Compound	Symmetry	Functional	Density of electronic states g(E) within roughly 0.2 eV on either side of the Fermi level [states/eV per atom]	Spin polarization ratio near the Fermi energy [%]	Maximum local spin moment [μB]
PtNi7	Cmmm, orthorhombic	DFT (PBEsol)	1.604	-76.41	0.658